[HISS] O-deficient site (V_O) with added H close to the a-HfO2/a-In2O3 interface, at a depth of 0.6 Å in amorphous In2O3 from interface 1 (remark: one site in one model; a metastable level in HSE06; the glass itself may hold the carrier; the passivant doesn't stay bonded at the defect; the same calculation in HSE06 missed its lab check): thermodynamic transition level ε(+2/+1) relative to the valence band maximum of amorphous In2O3 = 2.06 eV
[HSE06-D3(BJ)//r²SCAN+rVV10] amorphous Si3N4 surface with 4.3 NH2 nm⁻² and 4.3 NH nm⁻², reaction Mo(CO)6 → Mo(CO)5* + CO at a full inhibitor layer of HCOOH (bound by HCOOH + NH2* → CHO2* + NH3; 4.3 per nm²), in-plane cell area 1.16 nm² (remark: not checked against measurements; its edge-sharing tetrahedra may be unusually reactive; one patch of a glass that a learned potential made; the separated products may be too high; the slab has a lower form): reaction energy between isolated reactants and isolated products = 0.62 eV
[rev-vdW-DF2] Cp/TiN(100) (N/Ti-terminated), slab cell with a surface area of 1.07 nm² (remark: not checked against measurements): average formation energy per adsorbate with respect to CH4 and H2 gases, 0.9 adsorbates/nm² = 4.79 eV, average formation energy per adsorbate with respect to CH4 and H2 gases, 1.9 adsorbates/nm² = 4.76 eV, average formation energy per adsorbate with respect to CH4 and H2 gases, 2.8 adsorbates/nm² = 4.73 eV, average formation energy per adsorbate with respect to CH4 and H2 gases, 3.7 adsorbates/nm² = 5.13 eV
[PBEsol ΔSCF on r²SCAN geometries] monoclinic IGZO (InGaZnO4) in P2/m, complex formed by a W-for-In substitution and a native O interstitial, Ga and Zn ordered in rows, charge +1, on the In site with 6 O at 2.17 to 2.23 Å, atom: In with 5 O at 2.08 to 2.28 Å, 2.1 Å from the defect (remark: such values missed their lab check, which had only other elements): In 3d BE shift referenced to the same crystallographic site in the pristine host = 0.60 eV, ΔEB(In 3d) relative to the perfect-crystal In site average = 0.62 eV
[r²SCAN ΔSCF on r²SCAN+rVV10 geometries] uncovered (0001) face of ruthenium, F atom (bonded to 2 Ru of the surface) of reacted NF3 (split into N (on Ru) and 3 × F (on Ru)), 0.99 nm⁻² coverage (remark: its lab check passed, but had no case like this; other products may be lower): F 1s core-level binding energy relative to EF (calibrated against one experimental peak) = 682.78 eV
[B2GP-PLYP-D3(BJ)//ωB97X-D3(BJ)] V⁻ production from gas-phase VH by electron attachment with H atom loss (remark: not checked against measurements): Eth (thermochemical, 0 K) = 1.96 eV
[PBEsol on HSE06 geometries] bilayer of a-HfO2 on top of a-InGaZnO4, model's 14 Hf atoms bonded to six O in the amorphous HfO2 in a stack (remark: atoms' shifts narrowly missed their lab check; one small model of the interface; the frozen core made Hf's shifts 21% too large in test molecules): mean initial-state ΔBE(Hf 4f) relative to the a-HfO2 interior average = -0.09 eV, minimum initial-state ΔBE(Hf 4f) vs. mean line in the a-HfO2 interior = -0.41 eV, maximum initial-state Hf 4f XPS chemical shift, measured from the mean peak position inside the amorphous HfO2 = 0.47 eV
[HSE06 on r²SCAN geometries] amorphous indium gallium zinc oxide with an atomic ratio of In:Ga:Zn = 1:1:2, O vacancy (charge +1; the missing O was bonded to 1 In and 2 Zn; nearest metals Zn at 1.9 Å, In at 2.0 Å, Zn at 2.4 Å, Zn at 2.8 Å and In at 3.4 Å) (remark: not checked against measurements; a learned potential made the glass; this form is never the stable one in HSE06): standard deviation of the full EPR spectrum due to In, Ga and H hyperfine splittings = 297.4 mT, standard deviation σ of the entire In, Ga and H hyperfine pattern in ESR after removing the nucleus with the largest contribution = 16.8 mT, spin participation ratio (as a fraction of a cell of about 160 atoms) = 0.050
[r2SCAN] diamond cubic silicon in Fd-3m, Hf in an interstitial position, μ_tot(q = +2) = 2 μB, μ_tot(q = +1) = 3 μB (remark: the spin is unsure; such values missed their lab check): luminescence band width at 0 K for capture of an electron by the defect with charge +2 = 0.10 eV
[PBEsol + dilute-defect thermodynamics] orthorhombic intermetallic Ni5Al3 in Cmmm, off-stoichiometric with 0.2 at% extra Ni, axes chosen so that a < b (remark: the same calculation in r2SCAN missed its lab check on diffusion in compounds; a lower path may exist; a lower form of the defect may exist): apparent a-axis diffusion activation energy at 300 °C, Ni antisite–vacancy complex mechanism, formation plus migration = 3.36 eV
[HSE06] 4H-SiC in P63mc, Pd on Si's site, on the hexagonal site of Si, net spin 3 μB at charge -1 and 2 μB at charge -2 (remark: such energies were too low in their lab check): vertical emission energy for radiative electron capture at charge state -1 = 0.33 eV, E_abs for electron photoemission to the conduction band from q = -2 (vertical) = 0.86 eV, Eem^vert (h⁺ capture, initial q = -2) = 2.28 eV, E_opt (vertical), hole photoionization to the valence band from charge -1 = 2.81 eV
[HSE06-D3(BJ)//r²SCAN+rVV10] bare InN(10-10), reaction Ga(CH3)3(g) → Ga(CH3)2* + CH3* (dissociative adsorption; Ga(CH3)2 goes to the N atom and CH3 to the In atom) at two bonded surface atoms (bare In and bare N), in-plane supercell area 1.61 nm² (remark: not checked against measurements): precursor-state adsorption energy before reaction (negative = bound) = -2.03 eV, overall reaction energy, from the separated reactants to the product = -2.74 eV
[harmonic transition-state theory on r²SCAN+rVV10//rev-vdW-DF2] reaction Ta((CH3)3CN)(N(CH3)2)2(NH3)* → Ta((CH3)3CN)(N(CH3)2)2(NH2)* + H* on N-terminated ε-TaN(10-11) (remark: the same calculation in rev-vdW-DF2 missed its lab check on barriers): base-10 logarithm of the forward reaction rate constant in s⁻¹ at 200 °C = 5.7, base-10 logarithm of the forward reaction rate constant in s⁻¹ at 300 °C = 6.9, base-10 logarithm of the forward reaction rate constant in s⁻¹ at 400 °C = 7.7, log10 of the reverse rate constant in s⁻¹ at 300 °C, per site at unit coverages = -3.4
[scalar-relativistic r²SCAN] single gas-phase pair of neutral He and Ca atoms, for the lowest-energy unrestricted determinant found: N↑ − N↓ at 1.2 Å separation = 0.00, N↑ − N↓ at 1.3 Å separation = 0.00, N↑ − N↓ at 1.4 Å separation = 0.00, N↑ − N↓ at 1.5 Å separation = 0.00, N↑ − N↓ at 1.6 Å separation = 0.00, N↑ − N↓ at 1.8 Å separation = 0.00
[rev-vdW-DF2] reaction 1/2 [RhCl(PF3)2]2(g) → Rh(s) + 2 PF3(g) + Cl(g) (remark: this method missed its lab check, putting depositions too far uphill): E_elec(products) − E_elec(reactants) = 3.33 eV, Gibbs free energy change at 200 °C for gaseous reactants and products each at 1 bar = 1.44 eV, Gibbs free energy change at 300 °C for gaseous reactants and products each at 1 bar = 1.08 eV, Gibbs free energy change at 400 °C for gaseous reactants and products each at 1 bar = 0.72 eV
[transition-state theory on CCSD(T)//ωB97M-V] gas-phase reaction InCl2(NHEt) → InCl2(NH2) + C2H4 (remark: not checked against measurements): decadic logarithm of k∞ in s⁻¹ at a temperature of 200 °C = -16.6, decadic logarithm of k∞ in s⁻¹ at a temperature of 300 °C = -11.4, decadic logarithm of k∞ in s⁻¹ at a temperature of 400 °C = -7.7